DFT results

r2SCAN ΔSCF on r2SCAN+rVV10 geometries gives a surface Ir atom (bonded to 9 Ir, and to C of the adsorbate; 0.1 Å above the adsorbate-free surface's top heavy atom) beside reacted ZnEt2 (split into C2H5Zn (on Ir) and C2H5 (on Ir)) on bare Ir(111) (coverage 0.98 per nm²) (remark: its lab check passed, but had no case like this; other products may be lower) an Ir 4f7/2 core-level binding energy (CLBE, Fermi-level reference, aligned to one measured peak) of 60.48 eV, a binding energy offset of the iridium 4f7/2 photoemission peak from the substrate's own peak of -0.33 eV, an initial-state contribution to the Ir 4f7/2 core-level shift relative to the substrate peak of -0.45 eV and a final-state (screening) contribution to the Ir 4f7/2 binding energy shift from the substrate line of 0.12 eV.